amorphous InGaZnO4 quenched at 3 K/ps, Zn atom (bonded to 4 O at 1.96 to 2.13 Å), quenched structure 3, no defects by DFT-r2SCAN (remark: such values missed their lab check; a learned potential made the glass) → ⁶⁷Zn C_Q 26.5 MHz, quadrupolar asymmetry parameter ηQ 0.76
amorphous In-Ga-Zn oxide (In:Ga:Zn = 1:2:1), Zn atom (bonded to 4 O; 3.87 Å from the defect) at interstitial H (charge +1; as a hydroxyl; nearest metals Zn at 2.4 Å, In at 2.6 Å, In at 2.6 Å, Ga at 2.9 Å and Ga at 3.0 Å) by LAK on r²SCAN geometries (remark: such values missed their lab check; a learned potential made the glass) → ⁶⁷Zn C_Q 27.9 MHz
amorphous In-Ga-Zn oxide (In:Ga:Zn = 1:3:2), Zn atom (neighbours O at 1.94, 1.95, 1.95 and 2.06 Å; nearest metal Ga at 3.10 Å; 2.58 Å from the defect) at interstitial H (charge +1; as a hydroxyl; nearest metals Zn at 2.5 Å, In at 2.5 Å, Ga at 2.5 Å, Zn at 2.6 Å and In at 2.7 Å) by DFT-r2SCAN (remark: such values missed their lab check; a learned potential made the glass) → ⁶⁷Zn C_Q 18.5 MHz, quadrupolar asymmetry parameter ηQ 0.36
amorphous In-Ga-Zn oxide (In:Ga:Zn = 2:1:1), Zn atom (bonded to 4 O; 3.60 Å from the defect) at an O vacancy (charge +2; the missing O was bonded to 1 In and 2 Ga; nearest metals In at 2.0 Å, Ga at 2.6 Å, Ga at 2.7 Å, Zn at 3.1 Å and Zn at 3.3 Å) by DFT-r2SCAN (remark: such values missed their lab check; a learned potential made the glass; the sign means little, as η is near 1) → ⁶⁷Zn C_Q 21.4 MHz, quadrupolar asymmetry parameter ηQ 0.94
non-crystalline In–Ga–Zn oxide with [In]:[Ga]:[Zn] = 1:3:6, Zn atom (with a share of the trapped electrons; neighbours O at 1.99, 2.13 and 2.22 Å; nearest metal Zn at 2.51 Å; 2.69 Å from the defect) at interstitial H (charge -1; as a hydroxyl; nearest metals Zn at 2.5 Å, Zn at 2.6 Å, Zn at 2.7 Å, Ga at 2.8 Å and Ga at 2.8 Å) by LAK on r²SCAN geometries (remark: such values missed their lab check; a learned potential made the glass; metals trap two of the electrons, and in HSE06 such forms are almost never as stable as charge +1) → ⁶⁷Zn C_Q 29.0 MHz, quadrupolar asymmetry parameter ηQ 0.63
amorphous Ga-Zn mixed oxide with a molar Ga-to-Zn ratio of 1:1, Zn atom (bonded to 4 O; 3.55 Å from the defect) at an O vacancy holding one H (charge +1; as H on metal; the missing O was bonded to 2 Ga and 2 Zn; nearest metals Ga at 1.8 Å, Zn at 2.0 Å, Ga at 2.5 Å, Zn at 2.7 Å and Zn at 2.9 Å) by HSE06 on r²SCAN geometries (remark: such values missed their lab check; a learned potential made the glass) → ⁶⁷Zn C_Q -19.2 MHz
non-crystalline In–Ga–Zn oxide with [In]:[Ga]:[Zn] = 2:2:1, Zn atom (neighbours O at 1.88, 1.94, 2.01 and 2.03 Å; nearest metal In at 2.92 Å; 2.66 Å from the defect) at interstitial H (charge +1; as a hydroxyl; nearest metals Ga at 2.3 Å, Ga at 2.4 Å, Ga at 2.6 Å, Zn at 2.7 Å and In at 2.7 Å) by DFT-r2SCAN (remark: such values missed their lab check; a learned potential made the glass) → ⁶⁷Zn C_Q -26.3 MHz, quadrupolar asymmetry parameter ηQ 0.36
non-crystalline In–Ga–Zn oxide with [In]:[Ga]:[Zn] = 3:1:2, Zn atom (bonded to 4 O at 1.91 to 2.09 Å), quenched structure 7, no defects by DFT-r2SCAN (remark: such values missed their lab check; a learned potential made the glass; the sign means little, as η is near 1) → ⁶⁷Zn C_Q 22.5 MHz, quadrupolar asymmetry parameter ηQ 1
amorphous In-Zn mixed oxide with a molar In-to-Zn ratio of 1:1, Zn atom (bonded to 4 O; 2.71 Å from the defect) at interstitial H (charge +1; as a hydroxyl; nearest metals Zn at 2.5 Å, Zn at 2.6 Å, Zn at 2.6 Å, Zn at 2.7 Å and Zn at 2.7 Å) by HSE06 on r²SCAN geometries (remark: such values missed their lab check; a learned potential made the glass; the structure isn't a minimum in HSE06; includes a lasting rearrangement of the glass) → ⁶⁷Zn C_Q 21.3 MHz
amorphous In-Zn mixed oxide with a molar In-to-Zn ratio of 1:3, Zn atom (bonded to 4 O; 3.64 Å from the defect) at an O vacancy (charge 0; the missing O was bonded to 1 In and 3 Zn; nearest metals Zn at 1.4 Å, Zn at 1.8 Å, In at 2.0 Å, Zn at 2.5 Å and Zn at 3.1 Å) by HSE06 on r²SCAN geometries (remark: such values missed their lab check; a learned potential made the glass; the structure isn't a minimum in HSE06) → ⁶⁷Zn C_Q 24.4 MHz
amorphous Ga-Zn oxide (Ga:Zn = 2:1), Zn atom (bonded to 5 O at 2.00 to 2.15 Å), defect-free, quenched sample 1 by LAK on r²SCAN geometries (remark: such values missed their lab check; a learned potential made the glass) → ⁶⁷Zn C_Q 15.9 MHz
amorphous In-Ga-Zn oxide (In:Ga:Zn = 1:1:4), Zn atom (bonded to 4 O; 3.88 Å from the defect) at interstitial H (charge -1; as H on metal; nearest metals Zn at 1.7 Å, Zn at 1.7 Å, In at 2.8 Å, Ga at 3.0 Å and Zn at 3.4 Å) by LAK on r²SCAN geometries (remark: such values missed their lab check; a learned potential made the glass; usually not the lowest form at this charge; the sign means little, as η is near 1) → ⁶⁷Zn C_Q 20.2 MHz
amorphous In-Zn mixed oxide with a molar In-to-Zn ratio of 2:1, Zn atom (bonded to 4 O; 2.45 Å from the defect) at interstitial H (charge +1; as a hydroxyl; nearest metals Zn at 2.4 Å, Zn at 2.5 Å, In at 2.6 Å, In at 2.7 Å and In at 2.9 Å) by DFT-r2SCAN (remark: such values missed their lab check; a learned potential made the glass) → ⁶⁷Zn C_Q 18.0 MHz, quadrupolar asymmetry parameter ηQ 0.44
non-crystalline In–Ga–Zn oxide with [In]:[Ga]:[Zn] = 1:1:2, Zn atom (bonded to 3 O; to 4 O without the defect; 1.74 Å from the defect) at an O vacancy (charge 0; the missing O was bonded to 1 In, 1 Ga and 2 Zn; nearest metals Ga at 1.7 Å, Zn at 1.7 Å, In at 1.8 Å, Zn at 2.3 Å and In at 3.4 Å) by LAK on r²SCAN geometries (remark: such values missed their lab check; a learned potential made the glass) → ⁶⁷Zn C_Q -19.0 MHz
non-crystalline In–Ga–Zn oxide with [In]:[Ga]:[Zn] = 5:1:6, Zn atom (neighbours O at 1.95, 2.03, 2.03 and 2.06 Å; nearest metal In at 2.97 Å; 3.75 Å from the defect) at an O vacancy (charge +2; the missing O was bonded to 4 In; nearest metals In at 1.8 Å, In at 2.2 Å, In at 2.2 Å, In at 2.8 Å and In at 3.6 Å) by DFT-r2SCAN (remark: such values missed their lab check; a learned potential made the glass; includes a lasting rearrangement of the glass) → ⁶⁷Zn C_Q -15.5 MHz, quadrupolar asymmetry parameter ηQ 0.83
non-crystalline In–Ga–Zn oxide with [In]:[Ga]:[Zn] = 4:2:3, Zn atom (bonded to 5 O; 3.45 Å from the defect) at an O vacancy holding one H (charge +1; as H on metal; the missing O was bonded to 2 In and 1 Ga; nearest metals Ga at 1.7 Å, In at 2.2 Å, In at 2.3 Å, Zn at 2.7 Å and Zn at 3.5 Å) by DFT-r2SCAN (remark: such values missed their lab check; a learned potential made the glass; the sign means little, as η is near 1) → ⁶⁷Zn C_Q 14.5 MHz, quadrupolar asymmetry parameter ηQ 0.94